{"formula": "cubic TiW₂Mn", "sg": "F-43m, cubic", "xc": "r²SCAN", "unscreened Drude plasma frequency ħω_p [eV]": 4.30, "energy of the lowest-lying plasmon [eV]": 23.69, "−ε′/ε″ (633 nm)": 0.19, "absorptance averaged over the solar spectrum in the opaque limit [%]": 36, "VLT (10 nm film) [%]": 17, "interband ε2 averaged over 800–2500 nm": 58}